84R-SiC (R3m)
functional: r2SCAN+SOC
formation energy: -0.36 eV per atom
measured: SiC (β, cubic, F-43m): formation enthalpy = -65.3 kJ/mol (298 K)

CdHg3Te4 (I-42m), -2% biaxial strain in the (100) plane
functional: PET-OMAD-S (machine-learned potential)
volume: 34.2 Å³ per atom

Co3 Mn1 Ni3 Pt1 (Amm2)
functional: PBEsol
volume: 11.3 Å³ per atom

Al2 As3 In1 (Imm2), +2% uniaxial strain along [001]
functional: PBEsol
remark: doubtful
mean electronic relative permittivity: 11.09
long-wavelength refractive index (mean over directions): 3.329

Al4 Co5 Ni1 Ta2 (I4/mmm)
functional: r²SCAN
density of states within about 0.4 eV of the Fermi level: 0.529 states/eV per atom
shear modulus (Hill average): 116.1 GPa
Young's modulus (Hill average): 293.9 GPa
elastic constant C11: 351.8 GPa
elastic constant C12: 129.6 GPa
elastic constant C13: 146.1 GPa

Ag2 Co4 Nb1 Ti1 (P-4m2)
functional: LDA (VWN)
density of states within about 0.2 eV of the Fermi level: 0.712 states/eV per atom
spin polarisation near the Fermi level: -41.24 %
largest spin moment on one atom: 0.265 μB

rhombohedral perovskite KNbO3, -1% biaxial strain in the (10-10) plane
functional: B3PW91
calculated band gap: 3.42 eV

Au6NiBi (P4/mmm)
functional: HSE03
lowest optical phonon at the zone centre (negative if imaginary): 22.07 cm⁻¹

Al1 Cu1 Pt1 (Imma)
functional: PET-OMAD-S (machine-learned potential)
formation energy: -0.43 eV per atom

Pt2 S1 Se1 Sn1 Te4 (Cm)
functional: HISS
density of states within about 0.2 eV of the Fermi level: 0.072 states/eV per atom

Hf1 O8 Ta3 (Pmmm)
functional: r²SCAN
density: 11.34 g/cm³
mean distance to the nearest neighbour: 2.151 Å

Ca2 Pb1 (Pnma)
functional: PET-OMat-S (machine-learned potential)
volume: 32.9 Å³ per atom

Bi1 Ge1 Li1 Se3 (P3m1)
functional: PBEsol
elastic Debye temperature: 235.2 K

Ca2 In1 La1 S4 (P2/m), +2.4% biaxial strain in the (001) plane
functional: HSE06
calculated smallest direct gap: 1.257 eV

SmCuGe (P4/nmm)
functional: PBEsol
remark: not the ground state
formation energy: -0.55 eV per atom

Hf2 N4 V1 Zr1 (Pmmm), on the lattice of Hf2ZrTiN4
functional: HSE06
longitudinal speed of sound in a polycrystal: 7.018 km/s
transverse speed of sound in a polycrystal: 4.144 km/s
elastic Debye temperature: 612.1 K

C4 Nb4 Ti1 (I4/m), +2% uniaxial strain along [110]
functional: PBEsol
density of states within about 0.2 eV of the Fermi level: 0.496 states/eV per atom
energy relative to the unstrained cell: 5.850 meV/atom
uniaxial stress, positive in tension: 7.681 GPa

Eu2 Ge1 N2 O2 (P-3m1)
functional: PBEsol+SOC
density of states within about 0.2 eV of the Fermi level: 1.537 states/eV per atom
largest spin moment on one atom: 5.981 μB
largest orbital moment on one atom, in size: 1.087 μB

Ge3 In1 Ir4 Mg2 (P-4m2)
functional: HSEsol
remark: doubtful
density of states within about 0.2 eV of the Fermi level: 0.228 states/eV per atom

YPt3B2 (P6/mmm)
functional: HSE06
calculated band gap: 0.00 eV

C8H6N2O2Te4 (P-1), -1.5% biaxial strain in the (010) plane
functional: r2SCAN+D3(BJ)
longest distance from Te to its first shell of neighbours: 2.083 Å
strain normal to the (010) plane: 0.657 %

Ba6 S1 Se4 (C2/m), +1% biaxial strain in the (100) plane
functional: r²SCAN
energy relative to the unstrained cell: 1.203 meV/atom
mean in-plane stress, positive in tension: 0.550 GPa

Au1 Fe4 Ta1 (F-43m)
functional: PBEsol+DMFT
largest lasting moment of a d shell in the paramagnet: 1.142 μB
largest instantaneous moment of a d shell: 2.051 μB
mass enhancement of the quasiparticles: 2.699

Ni3Sb2 (Ibam), +2% biaxial strain in the (001) plane
functional: r²SCAN
density of states within about 0.2 eV of the Fermi level: 0.433 states/eV per atom
energy relative to the unstrained cell: 6.993 meV/atom
mean in-plane stress, positive in tension: 3.406 GPa

Co1 S1 (P42/mmc)
functional: HSE06
density of states within about 0.2 eV of the Fermi level: 0.579 states/eV per atom
mean Fermi velocity: 3.867 10⁵ m/s

As1 Cs1 Cu1 (C2/m), -1.5% biaxial strain in the (100) plane, other dimensions held
functional: PBEsol
density of states within about 0.2 eV of the Fermi level: 0.675 states/eV per atom

C3H9ClSi (P21/m)
functional: DD-r2SCANH
calculated band gap: 9.60 eV

Cu1 In6 Ni1 Pd4 (I4/mmm)
functional: PBEsol
formation energy: -0.36 eV per atom

Cu3 Mg1 Ni3 Sc5 (Imm2)
functional: PBEsol
volume: 15.7 Å³ per atom

MgAgAs-type ErNiSb
functional: HSE06
remark: doubtful
calculated band gap: 0.25 eV

Br3 Ca1 In1 (R3m), on the lattice of CaInCl3
functional: HSE06
bulk modulus: 34 GPa

Hf3 In2 Ta3 (I4mm)
functional: PBEsol
density of states within about 0.2 eV of the Fermi level: 0.726 states/eV per atom
shear modulus (Hill average): 60.44 GPa
Young's modulus (Hill average): 157.5 GPa
elastic constant C11: 243.9 GPa
elastic constant C12: 68.86 GPa
elastic constant C13: 106.9 GPa